1. Pt8GeSi7 [Pm], +2.4% biaxial strain in the (001) plane, other dimensions held: DFT-PBE average nearest-neighbor distance 2.449 angstrom, d_min(Si–first shell) 2.422 angstrom, longest Si–X distance (X = first-shell neighbor) 3.009 angstrom
2. Co3Au3Sn2 [Pmm2], on the lattice of Co3Cu3Sn2: DFT-PBEsol average nearest-neighbor distance 2.525 angstrom, mean Au-site bond distance (CN = 12) 2.650 angstrom
3. PbO, sheet: DFT-PBE average nearest-neighbor distance 2.352 angstrom, separation of the outermost nuclei along the surface normal 2.396 angstrom, a-axis lattice constant 4.048 angstrom, mean Pb-site bond distance (CN = 4) 2.352 angstrom
4. AlW3Mo4 [P2], applied [010]–[100] shear of +3.6%: DFT-r2SCAN average nearest-neighbor distance 2.690 angstrom, d_min(W–first shell) 2.688 angstrom, longest W–X distance (X = first-shell neighbor) 2.768 angstrom
5. Ba2TiSnO6 [Amm2], uniaxial [100] strain of +2.4%, laterally clamped: DFT-PBEsol average nearest-neighbor distance 2.132 angstrom, d_min(Sn–first shell) 2.041 angstrom, longest Sn–X distance (X = first-shell neighbor) 2.137 angstrom
6. LiBGeO4 [I-4], applied [110]–[001] shear of +3%: DFT-PBE average nearest-neighbor distance 1.599 angstrom, d_min(B–first shell) 1.478 angstrom, longest B–X distance (X = first-shell neighbor) 1.493 angstrom
7. ScNiBi [F-43m], same cell size and shape as ScNiSb: DFT-PBEsol average nearest-neighbor distance 2.614 angstrom, mean Bi-site bond distance (CN = 4) 2.614 angstrom
8. tin monoxide (SnO), free-standing 2D crystal, uniaxial strain of +1% parallel to the shortest primitive vector, no Poisson relaxation: DFT-r2SCAN average nearest-neighbor distance 2.227 angstrom, separation of the outermost nuclei along the surface normal 2.342 angstrom, d_min(Sn–first shell) 2.227 angstrom, longest Sn–X distance (X = first-shell neighbor) 2.233 angstrom